First-principles data

formula	case	functional	remark	result
wz-GaN with Zr and compensating vacancies on 6.25% and 2.08% of the cation lattice sites, respectively	cell relaxed to zero stress, single Ga44Zr3N48 SQS, lowest-energy polarization inversion path found with no imposed uniformity, 48 f.u.	HSE06 on r2SCAN+rVV10 geometries	-	calculated Eg (at the transition state) 2.23 eV
a-In-Ga-Zn-O (In:Ga:Zn = 2:2:1) containing an H_i defect	hydroxyl form, q = +1, O bound to Ga/Zn at 1.92/2.00 Å, next-closest O to H 1.74 Å away	r²SCAN	a learned potential made the glass; this method's wavenumbers just missed their lab check	harmonic O-H stretching frequency 3164 cm⁻¹; R_O-H 0.995 Å; QB(H) 0.63 e
bare Mo(110)	ordered monolayer of the phosphonic acid C10H6F17O3P (R-PO(OH)2 → RPO3H* + ½ H2, R = 1H,1H,2H,2H-perfluorodecyl), 3.58 molecules per nm², 1 per cell	rev-vdW-DF2	this kind of calculation missed its lab check; such changes were mostly too negative	work function change upon coating -0.32 eV
(01-12) facet of InF3	reaction In* + 3 F* + Si(CH3)3(OCH3)(g) → In vacancy + InF2(OCH3)(g) + SiF(CH3)3(g) at a top In atom (originally bonded to 6 F), 1.17 nm^2 surface supercell	HSE06-D3(BJ)//r2SCAN+rVV10	r2SCAN+rVV10 missed its lab check on which materials etch	overall reaction energy, normalized per atom removed 4.63 eV